Simulation summary

Formula	Symmetry	Case	Functional	Remark	Defect formation energy [eV]
monoclinic BaO8TiV2	C2/m	neutral vanadium antisite on the Ti site, 48-atom supercell, referenced to the pure elements	GGA-PBEsol	-	2.46
Sc4BiSe3	Pmmm	neutral Bi-on-Se antisite (site 1 of 2), 32-atom cell, from the pure elements	r²SCAN	-	2.34
monoclinic GaPtRh6	C2/m	point defect Pt_Ga⁰, 32-atom supercell, referenced to the pure elements	r²SCAN	-	1.15
ZrVO4	P2/c	neutral O vacancy (3-fold site), 24-atom cell, from the pure elements	GGA-PBEsol	-	4.98
monoclinic GeH2S	Cm	point defect S_Ge⁰, 36-atom supercell, referenced to the pure elements	LDA	doubtful: it includes the strain energy of another functional's geometry	2.11
Ba2InGa3	Fmmm	neutral In vacancy, 24-atom cell, from the pure elements	r²SCAN	-	1.66
monoclinic Ni4Pd3PtSi8	Pm	point defect V_Si⁰ (site 5 of 6), 32-atom supercell, referenced to the pure elements	OFR2	doubtful: it includes the strain energy of another functional's geometry	1.26
Ba3Nb2TiO9	P-3m1	neutral O vacancy (next to 2 Nb), 30-atom cell, from the pure elements	GGA-PBEsol	-	6.49
trigonal In3NP2	P3m1	point defect V_In⁰ (next to 1 N), +0.8% biaxial strain in the (0001) plane (cubic {111}), 24-atom supercell, referenced to the pure elements	SevenNet-0 (machine-learned potential)	-	2.17
monoclinic MnSb4Se7	C2/m	point defect Cu_i⁰, 36-atom supercell, referenced to the pure elements	GGA-PBEsol	not the ground state	0.67
triclinic Ge2SSe3Y6	P-1	point defect V_Y⁰ (next to 3 Ge and 3 Se), 36-atom supercell, referenced to the pure elements	r²SCAN+SOC	doubtful: it includes the strain energy of another functional's geometry	3.76
tetragonal RuZr4	I4/m	point defect V_Ru⁰, 25-atom host supercell, Ru-rich regime	r²SCAN	-	2.13